Calculated properties

Crystal; Symmetry; Case; Method; Result
HgGeSb₂; I4̄2d; neutral vacancy on the Hg sublattice, Hg-rich limit; r²SCAN+rVV10; formation energy 0.67 eV
chalcopyrite cadmium silicon phosphide; -; (110) facet; r²SCAN+rVV10; surface energy 0.95 J/m²